DFT results

At the time-dependent r2SCAN level, MnCr2B12 in Pnnm shows a TDDFT principal electron energy-loss peak position of 26.5 eV.